Computed values

shorted metal-ferroelectric-metal structure of Pca2_1 Hf0.5Zr0.5O2(001) with W(110) as top and bottom electrodes, 8 cation planes thick, ordered alloy, bcc W strained to fit the film, abrupt single-domain model, polarization counted from cubic fluorite, with Ti in place of the metal of the electrode's first plane at its top interface, polarized away from the top interface, at the interface that the polarization points away from
functional: r2SCAN+rVV10
remark: not checked against measurements
O(film)–Ti(electrode) contacts per unit interface area: 22.7 per nm²
minimum distance between O in the film and Ti in the electrode: 1.98 angstrom
average contact length d_avg from oxygen in the film to titanium in the electrode: 2.12 angstrom
Zr(film)–Ti(electrode) contacts per unit interface area: 15.1 per nm²
minimum distance between Zr in the film and Ti in the electrode: 2.91 angstrom
average contact length d_avg from zirconium in the film to titanium in the electrode: 3.56 angstrom

a shorted capacitor of tetragonal (P42/nmc) ZrO2 (100) between N-ended TiN(111) electrodes, 8 cation planes thick, clamped to the polar phase's lattice, pseudocubic indices, fourfold axis in the plane along the polar phase's long axis, rock-salt TiN strained to fit the film, abrupt single-domain model, at the narrower of its two interfaces
functional: r2SCAN+rVV10
remark: not checked against measurements; an electrode reconstructed; the film reconstructed here
O(film)–Ti(electrode) contacts per unit interface area: 6.3 per nm²
minimum distance between O in the film and Ti in the electrode: 1.88 angstrom
average contact length d_avg from oxygen in the film to titanium in the electrode: 1.97 angstrom
Zr(film)–N(electrode) contacts per unit interface area: 7.5 per nm²
minimum distance between Zr in the film and N in the electrode: 2.07 angstrom
average contact length d_avg from zirconium in the film to nitrogen in the electrode: 2.32 angstrom